LaMoO3 [#62] (temperature: 300, grain: 50) was studied in Boltzmann equation in r2SCAN+U, where its average phonon linewidth-to-frequency ratio at 300 K from the Boltzmann transport equation with r2SCAN+U equals 2.20 % and its wave-like tunneling fraction of the lattice thermal conductivity at 300 K from the Boltzmann transport equation with r2SCAN+U equals 7.12 %. Within r2SCAN, RbAu4In6 [#187] is found to have an E_f of -0.3 eV atom⁻¹. A (110)-oriented surface of B3 AlP was studied in r2SCAN, where its ionization potential equals 6.0 eV. wollastonite-type CaGeO3 was studied in HSE06, where its lattice thermal conductivity along the most conductive direction at 300 K from the Boltzmann transport equation with HSE06 equals 3.12 W/m-K. A (101)-oriented surface of EuDyCuS3 [#62] was studied in r2SCAN+rVV10, where its surface energy σ equals 0.8 J/m^2. Within a fit to the RPA's screening (on r2SCAN's bands), ZnInAsSe [#160] is found to have a screening parameter of 1.17 Å⁻¹. Within r2SCAN+rVV10, Na2USe3 [C2/m] is found to have a bulk modulus of 37 GPa. Ni3TeO6 [#146] was studied in r2SCAN+U, where its density ρ equals 6.36 g cm⁻³ and its energy above the lowest-energy combination of other phases equals -39 meV/atom.